Calculated properties

LDA run on IrPdCoNiSi2 in Pmm2, orthorhombic finished: volume = 12.0 Å³ per atom
HSE06 run on CeZn2Al2 in I4/mmm, tetragonal finished: density of states within about 0.4 eV of the Fermi level = 0.239 states/eV per atom, spin polarisation near the Fermi level = -0.43 %, largest spin moment on one atom = 0.985 μB
PBEsol run on VCr2Rh5 in I4/mmm finished: formation energy = -0.16 eV per atom
TM run on GaAl2P2As in Cm, monoclinic, neutral phosphorus vacancy (next to 2 Al and 2 Ga), pure-element reservoirs, 36-atom supercell (remark: doubtful: it includes the strain energy of another functional's geometry) finished: formation energy = 3.84 eV
HISS run on AuSn2 in C2/c, (001) surface, 4.3 Å film finished: computed band gap = 0.00 eV; vs experiment: bulk AuSn2 (Pbca): band gap = 0 eV (a metal, no gap)
r2SCAN+rVV10 run on Hf5Te4 in I4/m, (110) surface, 22.5 Å film finished: density of states within about 0.2 eV of the Fermi level = 0.497 states/eV per atom
r2SCAN run on TlNbOF4 in C2, monoclinic, (100) slab, 4.6-Å-thick slab finished: ionization energy = 8.33 eV
PBEsol run on Ni9Ga2As in P4/mmm, tetragonal, neutral interstitial carbon, simulation box of 48 atoms finished: largest shift of a host atom = 0.112 Å
r2SCAN+rVV10 run on Hg3ZnS4 in Cm, monoclinic finished: computed band gap = 0.27 eV
HSE06 run on Sc10FeRu in P-1, triclinic finished: formation energy = -0.10 eV per atom
HSE06 run on Sr2AuN in R-3m, rhombohedral, (11-20) slab, 7.6-Å-thick slab finished: computed band gap = 0.91 eV
LDA run on Ti2CF2 in P-3m1, sheet, 1 layer finished: work function = 4.99 eV